{"formula": "NaYAgIn", "sg": "P4mm", "xc": "PET-OMat-S (machine-learned potential)", "formation energy [eV per atom]": -0.22}
{"formula": "In3GaTe2SeS", "sg": "Cm", "xc": "r2SCAN+D4", "remark": "doubtful: it includes the strain energy of another functional's geometry", "formation energy [eV per atom]": -0.54}
{"formula": "Ba2SrSn3O9", "sg": "P-3m1", "xc": "r2SCAN", "formation energy [eV per atom]": -2.49}
{"formula": "Cu2O", "sg": "Pn-3m", "xc": "r2SCAN", "formation energy [eV per atom]": -0.49, "lab value": "formation enthalpy -0.5825 eV/atom (cubic)"}
{"formula": "Al4PAs2Sb", "sg": "P-42m", "xc": "r2SCAN", "formation energy [eV per atom]": -0.53}
{"formula": "ordered FeTe0.5Se1.5", "sg": "Pm", "xc": "rSCAN", "remark": "doubtful: it includes the strain energy of another functional's geometry", "formation energy [eV per atom]": -0.23}
{"formula": "PtSeTe", "sg": "P3m1", "xc": "PBE", "remark": "doubtful: it includes the strain energy of another functional's geometry", "formation energy [eV per atom]": -0.35}
{"formula": "MnP2O6", "sg": "P-31m", "xc": "PBEsol", "formation energy [eV per atom]": -1.98}